First-principles data

tetragonal CaZrV₂O₈ (I4̄); Slack's formula on r2SCAN's elastic constants; κL (Slack, 300 K): 5.8 W/m·K
triclinic ordered In₀.₅Ga₁.₅O₃ (P1̄); Slack's formula on r2SCAN's elastic constants; κL (Slack, 300 K): 4.6 W/m·K
tetragonal KInTe₂ (I4/mcm); Slack's formula on r2SCAN+rVV10's elastic constants; κL (Slack, 300 K): 2.1 W/m·K
Y16Mo15O48Te (P-1); Slack's formula on r2SCAN+U's elastic constants; κL (Slack, 300 K): 1.5 W/m·K